Hf(MeCp)2Me(OMe) adsorbed on dried amorphous SiO2, with strained, exposed Si and 1.4 free OH per nm², intact molecule, surface coverage 0.69 nm^-2 by RPBE-D3//r2SCAN+rVV10 (remark: the same calculation in r2SCAN+rVV10 missed its lab check; one small patch, and a learned potential made the glass; the surface is metastable, as it has a lower form) -> adsorption energy (negative if bound) -1.62 eV